First-principles data

| compound | symmetry | system | method | valence band maximum below the vacuum level [eV] |
|---|---|---|---|---|
| FeNb2O6 (iron(II) niobate) | C2/m | (001)-oriented surface, thickness t = 17.9 Å | HISS | 6.07 |
| Ca2NbN3 | C2/c | (001) surface, 10.5 Å film | r2SCAN | 3.67 |
| Ca2PbSnO6 | - | (010)-oriented slab, approximately 12 Å thick, indexed in the ordered unit cell, with S on the outermost O sites | r2SCAN | 6.83 |
| PbSnSSe(010) | Cm | thickness t = 10.6 Å | GAM | 4.76 |
| BaCdBiF | - | (100)-oriented slab, thickness: approx. 9 Å, indexing: ordered cell | HLE16 | 3.61 |
| ordered Sn0.5Ge0.5(10-11) | P6_3/mmc | H-passivated thin film, t = 10.9 Å | r2SCAN+SOC | 4.52 |
| orthorhombic BaCu2Se2(001) | - | thickness t = 10.6 Å | r2SCAN | 2.90 |
| Cs2Pb2STe2(010) | C2/m | thickness t = 13.1 Å | HSE06 | 3.44 |